DFT results

Calculations on ordered Mg0.5Zn0.5O in Pmc21, No. 26 (+1.6% uniaxial strain along [100]) with r2SCAN meta-GGA yield an E_strain of 1.127 meV atom⁻¹ and an axial stress under uniaxial loading (tensile positive) of 1.907 GPa.
Calculations on the ruthenium iron carbide RuFe3C4 in R3, No. 146 with AM05 (remark: doubtful: the gap is so narrow that the bands may be inverted) yield a reciprocal of the direction-averaged inverse hole effective mass of 1.529 m_0.
With PET-MAD-S 1.6+D3(BJ) (machine-learned potential), we obtain for Au3CsSbCl in P3m1, No. 156 (remark: doubtful: it relaxed to a cell whose proportions differ from the given one's by over 8%) an enthalpy of formation of -0.4 eV atom⁻¹.
With GGA-PBE, we obtain for the titanium vanadium oxide TiVO4 in Cmmm, No. 65 a mean atomic volume of 10 Å3/atom.
With PET-OMat-S (machine-learned potential), we obtain for BAlAs2 in P3m1, No. 156 a mean atomic volume of 19 Å3/atom.
With MACE-MPA-0 (machine-learned potential), we obtain for the barium zirconium lead oxide Ba2ZrPbO6 in I4/m, No. 87 (+0.8% biaxial strain in the (001) plane) a mean atomic volume of 16 Å3/atom.
Calculations on Hg5S2Se2Te in Imm2 (on the lattice of Cd5S2Se2Te) with GGA-PBEsol yield a theoretical electronic band gap of 0.0 eV.
Calculations on InGaS2 in P-6m2 with r2SCAN+D3(BJ) yield an electron effective mass of 0.19 m_0.